Simulation summary

compound & space group & functional & result \\
\hline
Hg$_2$CdTeS$_2$ & Cmc2$_1$ & r2SCAN+rVV10 & calculated least direct gap 0.31 eV \\
Ti$_4$ZnGe$_7$ (110) & I$\bar{4}$m2 & LDA & surface energy 1.7 J/m2 \\
Li6TlSn & R-3m & r2SCAN+rVV10 & density 4.25 g/cm³; energy above competing phases 12 meV/atom; cohesive energy 2.28 eV/atom; states at Fermi level 0.33 per eV per atom \\
Ba$_2$Ru$_7$O$_{18}$ (001) & P$\bar{1}$ & r²SCAN & surface energy 1.0 J/m2 \\